Calculated properties

According to r²SCAN+rVV10 with HSE06 band edges, a missing La atom (v_La) in LaBi3Se6 (#11) (at the allowed chemical potentials that minimize its formation energy) has a formation energy with Fermi level in mid gap of 1.23 eV.
At the r²SCAN with HSE06 band edges level, a F atom occupying a S lattice site (F_S) in Dy2OS2 (#62) (4c position, (x, y, z) = (0.4, 0.25, 0.01), growth chemical potentials minimizing the defect's E_form) (remark: further charges may be stable) shows a formation energy with Fermi level at valence band top (charge +1) of -1.56 eV.
According to r2SCAN, a (10-10) slab of LiErGe (#189) (LiErGe termination above Li) has a work function of 2.93 eV.
According to r2SCAN, the (101) surface of Mg2NF (I41/amd) (ending in F over Mg, from the bulk band edges) has an ionization energy of 3.80 eV.
According to r²SCAN with HSE06 band edges, an O interstitial (O_i) in wollastonite-2M (calcium metasilicate) (at the allowed chemical potentials that minimize its formation energy) has a formation energy with Fermi level at valence band top (charge +2) of 0.71 eV, a formation energy with Fermi level at valence band top (charge +1) of 1.12 eV, a formation energy with Fermi level at valence band top (charge 0) of 2.35 eV, a formation energy with Fermi level at valence band top (charge -1) of 5.47 eV and a formation energy with Fermi level at valence band top (charge -2) of 9.06 eV.
At the HSE06 level, a (1 0 0) slab of ordered Mg0.2Cd0.8Te (#119) (MgCd4Te5 termination above MgCd4Te5, from the bulk band edges) shows an ionization energy of 5.85 eV.
At the r2SCAN level, a (1 0 0) slab of CrRh2Se4 (#12) (a half-occupied layer of Cr termination above 2 Se) shows an outer atoms move out from slab middle (Cr) of -0.23 Å.
At the r2SCAN level, a (0 0 1) slab of Pr3SbO7 (#63) (2 O termination above PrSb, from the bulk band edges) (remark: 4f levels left out) shows an ionization energy of 5.91 eV.
According to r2SCAN, a (1 0 1) slab of D022 NbPd3 (a half-occupied layer of Pd termination above Pd and Nb) has an outer atoms move out from slab middle (Pd) of -0.11 Å.
According to r²SCAN with HSE06 band edges, a Pr atom occupying a Sr lattice site (Pr_Sr) in tetragonal strontium magnesium molybdate (at the allowed chemical potentials that minimize its formation energy) (remark: further charges may be stable; Its formation energy is below zero at every Fermi level, so either the crystal takes up this defect in bulk, or a competing phase that would limit it isn't listed) has a formation energy with Fermi level in mid gap of -1.36 eV.
At the r²SCAN+rVV10 with HSE06 band edges level, a missing F atom (v_F) in BaAgTeF (#129) shows an emission width at 300 K (hole capture at charge 0) of 0.34 eV.
At the r²SCAN with HSE06 band edges level, a H interstitial defect (H_i) in ordered Ba0.8Sr0.2O (#87) shows a transition level above valence band (+1/-1) of 2.71 eV and a transition level below conduction band (+1/-1) of 0.78 eV.
According to r2SCAN, a (0 0 1) slab of Sc2RuAg3 (#123) (Ag termination above Sc) has a work function of 4.14 eV.
According to r²SCAN+rVV10, a (1 0 0) slab of anti-Th3P4-type Tb4Bi3 (Bi termination above 2 Tb) has a work function of 3.73 eV.
According to r²SCAN with HSE06 band edges, a Cl atom occupying an O lattice site (Cl_O) in NaNO (#14) (4e site (0.03, 0.15, 0.86), in equilibrium with the decomposition products of the host) has a formation energy with Fermi level in mid gap of 2.40 eV.
At the r2SCAN level, the (010) surface of Ca2PO3N (Pnma) (ending in O over Ca2PON) shows a surface energy of 0.97 J/m².
According to r2SCAN, the (110) surface of L12 Mn3Rh (Pm-3m) (ending in half a plane of MnRh over 2 Mn) has an outer atoms move out from slab middle (Mn) of -0.09 Å and an outer atoms move out from slab middle (Rh) of -0.25 Å.
According to r²SCAN+rVV10 with HSE06 band edges, a Ni atom occupying a Ga lattice site (Ni_Ga) in Ga2GeTe (#122) (at the allowed chemical potentials that minimize its formation energy) has a formation energy with Fermi level at valence band top (charge 0) of 2.51 eV, a formation energy with Fermi level at valence band top (charge -1) of 2.71 eV, a formation energy with Fermi level at valence band top (charge -2) of 3.51 eV and a formation energy with Fermi level at valence band top (charge -3) of 4.82 eV.
At the r²SCAN+rVV10 level, RhGeTe3 (R-3) shows a volume of 26.8 Å³ per atom.
At the r²SCAN+rVV10 level, VSbSe (#12) shows an exfoliation energy of 23.4 meV/Å², an exfoliation energy of 91 meV/atom, an exfoliation energy from a better stacking of 24.3 meV/Å², a layer states at Fermi level of 0.39 per eV per atom and a layer work function of 4.64 eV.
At the r2SCAN level, the (012) surface of BaSr2TiO5 (Immm) (ending in Sr over BaTiO5) shows a surface energy of 0.95 J/m².
At the r2SCAN level, a (0001) slab of WC-type ZrSe (a half-occupied layer of Se termination above Zr) shows a work function of 4.85 eV.
According to r²SCAN+rVV10, a neutral missing Ag atom (v_Ag) in AgMg2AlTe4 (#121) (in the silver-rich limit) has a unrelaxed formation energy of 1.31 eV.
At the r²SCAN with HSE06 band edges level, a Ce atom occupying an Al lattice site (Ce_Al) in wurtzite aluminum nitride (#186) shows a transition level above valence band (+1/0) of 2.96 eV, a transition level below conduction band (+1/0) of 2.64 eV, a transition level above valence band (0/-1) of 5.49 eV and a transition level below conduction band (0/-1) of 0.11 eV.